Relaxed structures from a DFT study of O on P's site at the perfect screw dislocation in InP (F-43m)

They can include metastable forms and reference structures, such as a clean host or a free molecule. Learned potentials proposed many of the starting structures, and made any amorphous part.

The defect in the dipole's cell (In288OP287, charge +1), relaxed in r2SCAN:
576
Lattice="22.1075 -20.4519 2.0873 21.4886 20.4519 -2.0897 0 0 16.707" pbc="T T T"
In 31.324 10.641 -1.022
P 14.405 9.714 -0.778
P 28.9 9.842 -0.796
In 14.394 7.157 -0.697
P 26.499 6.42 -0.611
P 21.651 9.806 -0.563
In 16.811 10.587 -0.624
In 24.061 10.678 -0.61
P 16.81 13.144 -0.585
In 26.462 14.11 -0.633
P 19.253 6.376 -0.541
In 21.659 7.25 -0.523
P 24.051 13.236 -0.533
In 19.213 14.023 -0.498
In 19.279 3.824 -0.389
P 19.182 16.576 -0.335
In 21.582 17.462 -0.317
In 42.37 0.417 0.031
P 21.493 20.008 -0.02
In 6.02 0.499 0.109
In 31.271 0.55 0.176
In 14.697 -3.075 0.41
P 5.915 3.039 0.418
In 37.402 3.731 0.449
In 29.362 -3.069 0.466
P 34.997 2.794 0.629
P 12.346 -4.047 0.738
In 8.324 3.85 0.68
In 12.286 -6.565 0.82
P 8.329 6.419 0.786
In 32.556 7.222 0.919
In 31.656 -9.818 1.015
P 31.683 -7.25 0.952
P 32.554 9.784 1.029
In 10.75 7.196 1.146
P 10.761 9.762 1.051
P 9.839 -7.252 1.186
P 30.118 6.481 1.244
In 34.075 -6.401 1.301
In 30.132 3.948 1.308
In 13.187 10.564 1.277
In 27.695 10.7 1.324
P 34.023 -3.813 1.415
P 13.228 2.891 1.38
P 15.617 6.335 1.428
P 27.697 13.263 1.417
P 11.146 -0.613 1.519
In 18.026 7.201 1.532
In 25.286 7.278 1.48
P 18.022 9.759 1.48
P 25.282 9.836 1.464
In 20.429 10.634 1.527
In 15.605 13.992 1.499
P 4.94 -3.783 1.649
In 7.338 -2.876 1.567
P 27.767 2.944 1.58
In 15.626 3.776 1.581
P 22.877 6.406 1.568
P 20.418 13.19 1.59
In 22.825 14.065 1.575
In 36.457 -3.041 1.672
P 20.495 2.967 1.728
In 22.893 3.851 1.714
P 22.786 16.618 1.755
In 27.745 0.361 1.885
P 36.255 -0.499 1.997
P 25.351 -0.437 2.019
In 13.454 0.382 2
In 20.588 0.423 2.044
P 18.199 -0.468 2.103
In 38.694 0.384 2.098
In 2.383 0.456 2.086
P 7.233 -0.354 2.176
P 20.805 -17.487 2.406
In 23.207 -16.6 2.415
P 23.15 -3.84 2.358
In 18.283 -3.016 2.377
In 25.568 -2.967 2.384
P 15.885 -3.894 2.523
P 38.647 2.921 2.505
In 4.717 3.875 2.525
P 23.182 -14.044 2.566
In 18.326 -13.268 2.606
In 25.59 -13.177 2.649
In 20.738 -9.828 2.613
P 20.734 -7.268 2.555
In 23.139 -6.392 2.565
P 15.915 -14.152 2.711
P 18.329 -10.705 2.667
P 25.594 -10.615 2.676
P 28.018 -7.183 2.727
In 15.894 -6.449 2.665
P 30.513 -3.795 2.748
In 11.033 -3.019 2.697
In 28.001 -9.744 2.824
P 9.551 3.127 2.841
In 33.789 3.764 2.825
In 13.488 -9.86 2.886
P 13.491 -7.305 2.922
P 33.787 6.333 2.95
In 30.446 -6.364 2.971
In 9.481 0.59 3.09
In 31.29 0.582 3.129
In 31.333 10.667 3.155
In 8.627 -6.332 3.319
P 11.986 6.342 3.287
P 35.314 -7.333 3.355
P 31.354 3.114 3.377
In 11.988 3.77 3.399
In 28.907 7.288 3.374
P 14.39 9.75 3.413
P 28.91 9.846 3.389
P 8.66 -3.757 3.519
P 26.506 6.408 3.549
In 14.398 7.187 3.489
In 26.46 14.099 3.536
In 32.871 -3.041 3.588
In 26.535 3.845 3.649
P 19.243 6.358 3.636
In 21.649 7.239 3.648
P 21.647 9.796 3.612
In 16.804 10.599 3.558
In 24.056 10.67 3.563
P 16.799 13.159 3.604
P 24.05 13.227 3.641
P 37.691 -3.905 3.733
P 16.851 2.918 3.716
In 19.205 14.033 3.687
In 3.699 -2.949 3.784
P 24.126 2.994 3.803
In 19.257 3.801 3.788
In 40.087 -3.018 3.857
P 19.165 16.589 3.859
In 21.568 17.473 3.872
P 29.037 -0.374 4.011
P 39.998 -0.469 4.121
P 21.814 -0.446 4.135
In 16.888 0.381 4.126
In 24.191 0.449 4.098
P 14.451 -0.486 4.246
P 3.531 -0.414 4.168
In 35.265 0.378 4.238
In 42.391 0.42 4.17
P 21.459 20.019 4.173
In 5.904 0.456 4.252
In 21.915 -2.992 4.423
P 24.424 -17.45 4.484
In 19.57 -16.651 4.516
P 19.514 -3.874 4.465
In 19.522 -6.428 4.639
P 26.75 -3.794 4.554
In 14.628 -3.033 4.582
In 29.139 -2.881 4.64
P 5.942 3.019 4.598
In 37.432 3.779 4.647
P 19.551 -14.094 4.679
P 26.802 -14.021 4.742
In 21.959 -13.215 4.66
P 21.956 -10.655 4.705
In 24.365 -9.784 4.748
P 17.12 -7.303 4.736
P 24.363 -7.223 4.674
P 32.954 -0.622 4.709
In 14.714 -13.286 4.834
In 17.122 -9.86 4.769
In 26.772 -6.353 4.774
P 35.033 2.888 4.842
In 29.21 -13.175 4.931
P 14.718 -10.731 4.928
P 29.211 -10.617 4.928
P 12.19 -3.779 4.886
In 8.325 3.963 4.904
In 12.231 -6.372 4.989
P 8.316 6.497 4.98
P 31.65 -7.27 5.093
In 32.551 7.214 5.084
In 31.635 -9.829 5.182
P 10.755 9.787 5.231
P 32.551 9.778 5.198
In 10.755 7.222 5.323
P 9.834 -7.218 5.367
In 34.097 -6.581 5.443
P 30.132 6.421 5.431
P 34.162 -4.064 5.547
In 30.127 3.859 5.526
In 13.177 10.584 5.492
In 27.684 10.702 5.495
P 13.21 2.832 5.598
P 15.612 6.31 5.602
In 25.282 7.268 5.639
P 25.278 9.826 5.633
P 27.679 13.256 5.597
In 7.362 -2.922 5.72
P 22.874 6.403 5.736
In 18.021 7.191 5.709
P 18.021 9.753 5.653
In 20.431 10.631 5.702
In 15.585 13.989 5.693
In 22.833 14.069 5.749
P 4.948 -3.799 5.82
In 36.51 -3.078 5.845
P 27.718 3.043 5.778
In 15.615 3.745 5.77
P 20.425 13.19 5.763
P 20.498 2.964 5.893
In 22.897 3.85 5.87
P 22.798 16.625 5.928
In 9.457 0.554 6.044
In 27.806 0.509 6.054
P 18.19 -0.482 6.192
P 36.571 -0.536 6.195
P 25.413 -0.394 6.207
In 20.569 0.417 6.168
P 7.118 -0.414 6.304
In 38.905 0.402 6.28
In 2.366 0.456 6.301
In 13.351 0.346 6.435
In 18.262 -3.026 6.519
P 20.803 -17.488 6.576
In 23.204 -16.606 6.585
P 15.869 -3.911 6.648
P 23.109 -3.829 6.555
In 25.502 -2.93 6.585
P 23.182 -14.05 6.74
P 20.733 -7.261 6.739
In 23.137 -6.385 6.742
P 38.689 2.928 6.678
In 4.713 3.877 6.676
In 18.338 -13.248 6.786
In 25.589 -13.179 6.824
P 25.583 -10.62 6.849
In 20.741 -9.819 6.795
In 15.891 -6.465 6.822
P 30.43 -3.809 6.818
P 15.93 -14.116 6.903
P 18.333 -10.69 6.853
P 27.99 -7.207 6.895
In 13.483 -9.866 7.02
In 27.994 -9.769 6.991
P 13.479 -7.308 7.017
P 32.958 -0.62 6.967
P 9.541 2.991 6.973
In 33.753 3.785 7.024
In 30.402 -6.368 7.105
In 11.041 -3.128 7.13
P 33.772 6.35 7.131
In 31.326 10.646 7.33
In 8.607 -6.352 7.51
In 32.843 -3.128 7.487
P 11.965 6.351 7.465
In 28.9 7.303 7.523
P 35.28 -7.311 7.599
P 11.148 -0.612 7.612
P 31.347 3.006 7.593
In 11.937 3.78 7.554
P 14.403 9.713 7.581
P 28.901 9.852 7.556
P 8.613 -3.794 7.732
P 26.492 6.451 7.73
In 14.395 7.157 7.661
In 16.809 10.588 7.735
In 24.066 10.671 7.738
In 26.464 14.109 7.719
P 19.258 6.372 7.812
In 21.665 7.245 7.825
P 21.655 9.801 7.788
P 16.805 13.146 7.777
P 24.055 13.231 7.819
P 16.89 2.93 7.899
In 26.494 3.906 7.856
In 19.209 14.024 7.86
P 37.665 -3.91 7.96
In 3.714 -2.935 7.955
P 24.101 3.013 7.982
In 19.285 3.819 7.962
P 19.167 16.577 8.04
In 21.571 17.462 8.047
In 40.063 -3.022 8.059
P 28.907 -0.392 8.222
In 35.161 0.35 8.155
In 24.137 0.468 8.235
P 3.618 -0.395 8.345
P 21.753 -0.433 8.3
In 17.101 0.401 8.299
P 21.491 20.009 8.341
P 14.769 -0.534 8.397
P 39.987 -0.478 8.387
In 42.372 0.42 8.389
In 6.02 0.502 8.466
In 31.249 0.569 8.472
P 19.453 -3.871 8.637
In 21.839 -2.978 8.587
P 24.416 -17.446 8.662
In 19.596 -16.631 8.697
P 26.731 -3.797 8.726
In 21.97 -13.209 8.835
In 19.506 -6.426 8.817
In 14.701 -3.075 8.761
In 29.135 -2.903 8.76
P 5.918 3.043 8.774
In 37.418 3.752 8.802
P 19.565 -14.08 8.855
P 26.805 -14.016 8.919
P 21.96 -10.653 8.882
In 24.367 -9.785 8.925
P 17.099 -7.292 8.917
P 24.357 -7.226 8.85
In 26.758 -6.355 8.941
In 14.701 -13.258 9.016
In 17.108 -9.852 8.95
P 35.014 2.832 8.982
In 8.326 3.857 9.037
In 29.207 -13.146 9.14
P 14.691 -10.695 9.106
P 29.215 -10.589 9.114
P 12.35 -4.045 9.09
P 8.329 6.428 9.145
In 12.288 -6.563 9.173
P 31.625 -7.21 9.259
In 32.561 7.236 9.271
In 31.64 -9.784 9.361
P 10.736 9.814 9.418
P 32.556 9.796 9.383
P 9.841 -7.247 9.539
In 10.74 7.235 9.506
In 34.027 -6.376 9.622
P 30.122 6.508 9.6
In 13.176 10.579 9.625
P 33.971 -3.781 9.741
P 13.232 2.891 9.736
In 30.137 3.98 9.664
In 27.698 10.703 9.679
P 15.622 6.333 9.782
In 25.286 7.284 9.837
P 18.026 9.756 9.832
P 25.285 9.84 9.818
P 27.7 13.265 9.771
In 15.582 14.001 9.849
In 7.341 -2.876 9.921
P 11.149 -0.612 9.874
P 27.728 3.092 9.939
In 15.631 3.775 9.936
P 22.88 6.408 9.922
In 18.031 7.198 9.885
In 20.434 10.63 9.879
P 20.421 13.186 9.942
In 22.828 14.061 9.927
P 4.942 -3.784 10.003
In 36.418 -3.031 10.024
P 20.499 2.966 10.083
In 22.895 3.854 10.066
P 22.788 16.614 10.108
In 27.644 0.56 10.205
P 36.239 -0.486 10.352
P 25.308 -0.394 10.367
In 13.459 0.381 10.355
In 20.588 0.423 10.399
In 2.381 0.459 10.444
P 18.2 -0.468 10.458
P 7.235 -0.353 10.529
In 38.683 0.387 10.455
P 23.03 -3.848 10.709
In 18.281 -3.016 10.734
In 25.386 -2.934 10.695
P 20.808 -17.484 10.761
In 23.209 -16.597 10.769
P 23.183 -14.042 10.921
P 20.726 -7.27 10.913
In 23.131 -6.401 10.919
P 15.884 -3.894 10.878
P 38.65 2.925 10.859
In 4.72 3.885 10.88
In 18.333 -13.261 10.961
In 25.59 -13.174 11.001
P 18.329 -10.701 11.023
P 25.588 -10.611 11.028
In 20.737 -9.828 10.97
In 15.896 -6.448 11.019
P 30.467 -3.749 11.016
P 15.921 -14.137 11.065
P 27.996 -7.18 11.067
In 11.038 -3.019 11.051
In 13.491 -9.855 11.24
In 27.995 -9.745 11.17
P 9.553 3.129 11.194
In 33.79 3.777 11.176
P 13.492 -7.301 11.276
In 30.4 -6.33 11.296
P 33.788 6.343 11.303
In 9.484 0.591 11.443
In 31.321 0.584 11.413
In 31.335 10.67 11.511
P 11.986 6.351 11.631
P 35.288 -7.315 11.678
In 8.63 -6.33 11.673
P 31.355 3.114 11.72
In 11.988 3.777 11.748
In 28.91 7.298 11.736
P 28.912 9.854 11.747
In 14.398 7.194 11.837
P 14.388 9.758 11.756
P 8.665 -3.756 11.871
In 32.823 -2.995 11.923
P 26.501 6.442 11.923
In 16.804 10.601 11.905
In 24.06 10.668 11.92
P 16.794 13.161 11.944
In 26.462 14.099 11.89
In 26.518 3.89 12.049
P 19.247 6.356 11.99
In 21.653 7.238 12.004
P 21.651 9.794 11.965
P 24.053 13.224 11.994
In 19.203 14.031 12.034
P 37.627 -3.895 12.107
In 3.701 -2.949 12.137
P 16.856 2.917 12.072
In 19.262 3.8 12.145
In 40.042 -3.019 12.222
P 24.119 3.013 12.171
P 19.16 16.587 12.202
In 21.564 17.472 12.219
P 28.978 -0.18 12.29
In 28.731 -2.648 12.37
P 39.982 -0.468 12.481
P 3.533 -0.414 12.521
P 21.808 -0.44 12.501
In 16.893 0.381 12.484
In 42.381 0.421 12.527
In 24.177 0.472 12.465
P 21.457 20.018 12.524
P 14.456 -0.488 12.601
In 35.229 0.374 12.598
In 5.905 0.458 12.604
P 24.427 -17.445 12.839
P 19.499 -3.873 12.834
In 21.892 -2.982 12.813
In 19.573 -16.648 12.871
P 26.593 -3.797 12.862
In 14.633 -3.033 12.94
P 19.556 -14.09 13.034
In 21.965 -13.21 13.016
P 24.372 -7.213 13.034
In 19.521 -6.427 12.999
P 5.943 3.022 12.951
In 37.427 3.776 12.998
P 26.807 -14.007 13.096
P 21.963 -10.649 13.061
In 17.123 -9.858 13.126
In 24.372 -9.776 13.107
P 17.12 -7.302 13.092
In 26.789 -6.36 13.129
P 32.907 -0.63 13.087
In 14.717 -13.281 13.19
P 12.194 -3.777 13.242
P 35.025 2.886 13.192
In 29.214 -13.154 13.288
P 14.718 -10.728 13.283
P 29.213 -10.589 13.281
In 12.233 -6.371 13.344
In 8.325 3.967 13.256
P 8.318 6.503 13.332
In 32.55 7.21 13.441
P 31.608 -7.15 13.474
In 31.615 -9.746 13.552
P 10.755 9.801 13.567
P 32.551 9.775 13.553
P 9.835 -7.215 13.722
In 10.756 7.232 13.665
In 34.094 -6.586 13.779
P 30.133 6.41 13.786
In 13.181 10.589 13.84
P 34.038 -4.074 13.915
P 13.212 2.828 13.944
In 30.136 3.845 13.882
P 15.611 6.312 13.95
In 27.684 10.703 13.854
In 25.28 7.274 14.019
P 18.021 9.754 14
P 25.277 9.831 13.998
P 27.679 13.257 13.953
In 15.589 13.986 14.038
In 7.364 -2.922 14.071
P 27.728 3.028 14.149
In 15.613 3.746 14.121
P 22.873 6.408 14.1
In 18.02 7.192 14.059
In 20.431 10.63 14.053
P 20.425 13.189 14.11
In 22.833 14.068 14.099
P 4.951 -3.799 14.171
In 36.417 -3.082 14.221
In 22.896 3.856 14.244
P 20.498 2.967 14.256
P 22.802 16.625 14.271
In 9.458 0.553 14.394
In 20.573 0.421 14.54
In 27.811 0.49 14.467
P 18.194 -0.481 14.554
P 36.533 -0.542 14.555
P 25.417 -0.386 14.57
In 38.877 0.395 14.636
P 7.119 -0.414 14.655
In 2.365 0.457 14.652
In 13.351 0.344 14.787
P 20.806 -17.484 14.931
In 23.208 -16.596 14.939
P 23.133 -3.823 14.926
In 18.266 -3.024 14.894
P 15.872 -3.91 15.01
In 25.525 -2.908 14.995
P 38.679 2.922 15.031
In 4.713 3.88 15.028
P 23.197 -14.035 15.094
In 18.339 -13.248 15.141
P 20.741 -7.257 15.096
In 23.147 -6.381 15.105
In 25.606 -13.149 15.179
P 18.336 -10.689 15.208
P 25.621 -10.581 15.204
In 20.745 -9.816 15.15
In 15.891 -6.464 15.179
P 15.929 -14.118 15.257
In 28.037 -9.697 15.348
P 28.078 -7.103 15.26
P 9.541 2.989 15.323
In 13.483 -9.867 15.376
P 13.479 -7.309 15.373
P 32.884 -0.748 15.352
In 33.748 3.772 15.381
In 11.04 -3.128 15.483
P 33.77 6.338 15.487
In 30.509 -6.237 15.592
P 11.969 6.342 15.802
P 35.282 -7.306 15.941
In 8.607 -6.352 15.866
O 30.75 -4.111 15.913
In 32.744 -3.277 15.939
P 31.349 2.974 15.945
In 11.939 3.774 15.898
In 28.9 7.291 15.879
P 11.147 -0.612 15.964
P 8.612 -3.793 16.086
In 26.518 3.866 16.244
P 37.659 -3.912 16.292
In 3.717 -2.936 16.304
P 16.885 2.933 16.252
P 24.111 3.005 16.346
In 40.059 -3.024 16.399
P 28.997 -0.559 16.538
In 35.115 0.292 16.526
In 24.158 0.461 16.62
P 39.984 -0.482 16.733
P 3.618 -0.396 16.695
P 21.771 -0.437 16.664
In 17.097 0.405 16.655
P 14.767 -0.534 16.751
P 24.416 -17.445 17.015
In 19.589 -16.636 17.05
P 19.484 -3.865 17.002
P 26.875 -3.816 17.05
In 21.883 -2.982 16.977
P 19.565 -14.083 17.209
In 21.972 -13.209 17.188
P 21.968 -10.652 17.235
P 24.372 -7.226 17.206
In 19.51 -6.422 17.173
P 26.807 -14.012 17.272
In 17.108 -9.852 17.304
In 24.377 -9.785 17.28
P 17.103 -7.292 17.271
In 26.775 -6.365 17.31
In 14.699 -13.264 17.371
In 29.207 -13.141 17.491
P 14.692 -10.7 17.46
P 29.222 -10.581 17.468
